First-principles data

At the DFT (r2SCAN) level, MnYSr2S5 [#36] shows an rms vibrational amplitude of Mn in the a direction at 298 K of 0.092 Å, a b-axis RMS displacement of Mn at 298 K of 0.122 Å, a r.m.s. amplitude of thermal vibration of Mn along the c-axis at T = 298 K of 0.118 Å, an rms vibrational amplitude of S in the a direction at 298 K of 0.097 Å, a b-axis RMS displacement of S at 298 K of 0.119 Å and a r.m.s. amplitude of thermal vibration of S along the c-axis at T = 298 K of 0.116 Å.